First-principles data

NaSn2 (space group P6/mmm, No. 191) by r²SCAN => transparency bandwidth above the lowest plasmon energy 0.10 eV, bandwidth of hyperbolic dispersion 0.02 eV, chroma in the L*a*b* color space 1, CIELAB L* 90, CIE a* -1, b* component in CIE L*a*b* color space 1
KBi (space group P4/mmm, No. 123) by r²SCAN => transparency bandwidth above the lowest plasmon energy 0.21 eV, bandwidth of hyperbolic dispersion 2.74 eV, chroma in the L*a*b* color space 1, CIELAB L* 87, CIE a* 0.00, b* component in CIE L*a*b* color space -1